Simulation summary

[RPBE//r²SCAN+rVV10] α-cristobalite SiO2(101) at a hydroxyl coverage of 4.9 nm⁻² (one OH per silanol Si), reaction Zr-O-H* + Sn(NMe2)4 → Zr-O-Sn(NMe2)3* + HNMe2 (next cycle's ligand exchange; following O-H* + ZrCl4 → O-ZrCl3* + HCl and then O-ZrCl3* + H2O → O-ZrCl2(OH)* + HCl and then O-ZrCl2(OH)* + H2O → O-ZrCl(OH)2* + HCl and then O-ZrCl(OH)2* + H2O → O-Zr(OH)3* + HCl; the grafted Zr is bonded to one O and one OH of the surface), cell area 1.63 nm² (remark: not checked against measurements): E_ads before reaction (negative = bound) = 0.06 eV, reaction energy from separated reactants to separated products = 0.01 eV, energy of reaction ΔE_r at the most favourable site studied (reactants and products both separated) = -0.50 eV, E(adsorbed products before desorption) − E(separated reactants) = -0.25 eV, ΔE for desorption of the volatile product = 0.26 eV